First-principles data

Fe8Mo3Ti in P3m1
functional: PET-OMat-S (machine-learned potential)
minimum optical phonon frequency ω_min at the Γ point (imaginary modes negative): 97.95 1/cm